transition-state theory on optB88-vdW//r²SCAN+rVV10 (no better than guessing on published processes) gives the initial uptake of MoCl5 after the inhibitor thiophene (100 Pa; a layer with a one-molecule gap in each cell wherever it stays) on bare TiN(100) versus amorphous SiO2 with 4.1 OH per nm² (precursor at 10 Pa) (remark: r2SCAN+rVV10 missed its lab check on sticking probabilities; first steps on ideal surfaces, not a film's selectivity; one patch of a glass that a learned potential made; the slab has a lower form; this approach missed its lab check on selectivity; uptake on SiO2 may be too low; uptake on TiN(100) is rough) a decades of uptake selectivity, TiN(100) over SiO2, at 250 °C of 0.0, a decades of uptake selectivity, TiN(100) over SiO2, at 400 °C of 0.4 and a decades of uptake selectivity, TiN(100) over SiO2, at 550 °C of 1.0.